DFT results

Calculations on SnGe₇C₂ in I4̄m2 (+2% biaxial strain parallel to (100), zero out-of-plane strain) with DFT (PBEsol) yield a lowest Γ-point phonon frequency excluding acoustic modes (imaginary reported as negative) of 36.35 cm-1.
Calculations on HfTaAl₄ in F4̄3m with DFT (PBEsol) yield a lowest Γ-point phonon frequency excluding acoustic modes (imaginary reported as negative) of 107.4 cm-1, a λep of 0.307 and an electron mean free path at 300 K of 8.658 nm.
Calculations on Ba₂ZrSnO₆ in Fm3̄m with r2SCAN meta-GGA yield a lowest Γ-point phonon frequency excluding acoustic modes (imaginary reported as negative) of 82.49 cm-1.
Calculations on Bi₃SbS₃Te₃ in Pm with rVV10 yield a lowest Γ-point phonon frequency excluding acoustic modes (imaginary reported as negative) of -41.32 cm-1.
Calculations on MgZr3N in Pmmm with r2SCAN meta-GGA yield a lowest Γ-point phonon frequency excluding acoustic modes (imaginary reported as negative) of 133.7 cm-1.
With HSE12s, we obtain for ScIn2Al in P4/mmm a lowest Γ-point phonon frequency excluding acoustic modes (imaginary reported as negative) of 91.21 cm-1.
Calculations on Na₂ThBr₆ in P3̄1m with MACE-MPA-0+D3(BJ) (machine-learned potential) yield a lowest Γ-point phonon frequency excluding acoustic modes (imaginary reported as negative) of 28.46 cm-1.
Calculations on Mo₂CrMn₃ in R3̄m (biaxially strained by +1% in the (0001) plane) with HSE06 hybrid DFT yield a lowest Γ-point phonon frequency excluding acoustic modes (imaginary reported as negative) of 138.6 cm-1.
With r2SCAN meta-GGA, we obtain for YInGaAlP₄ in Pm a lowest Γ-point phonon frequency excluding acoustic modes (imaginary reported as negative) of 44.49 cm-1, a direction-averaged optical dielectric constant of 8.821 and a directionally averaged long-wavelength refractive index of 2.970.
With DFT-LDA, we obtain for Pb₃SnSe₄ in R3̄m (biaxially strained by -3% in the (0001) plane) a lowest Γ-point phonon frequency excluding acoustic modes (imaginary reported as negative) of 23.01 cm-1.
With r2SCAN meta-GGA, we obtain for Ba₂Ag in I4/mcm a lowest Γ-point phonon frequency excluding acoustic modes (imaginary reported as negative) of 20.87 cm-1.
With DFT (PBEsol), we obtain for tungstia in P2₁/c a lowest Γ-point phonon frequency excluding acoustic modes (imaginary reported as negative) of 15.15 cm-1.
Calculations on Ta₂WTi₂ in I4mm with DFT (PBEsol) yield a lowest Γ-point phonon frequency excluding acoustic modes (imaginary reported as negative) of 69.71 cm-1.
Calculations on TlCu₂InCl₆ in R3̄ with r2SCAN meta-GGA yield a lowest Γ-point phonon frequency excluding acoustic modes (imaginary reported as negative) of 34.11 cm-1.
With MEAM (force field), we obtain for Co₅Pd in P3̄m1 (external pressure of 10 GPa) a lowest Γ-point phonon frequency excluding acoustic modes (imaginary reported as negative) of 78.16 cm-1.
With DFT (PBEsol), we obtain for Sr₄AsP₁₁ in P1 a lowest Γ-point phonon frequency excluding acoustic modes (imaginary reported as negative) of 49.93 cm-1.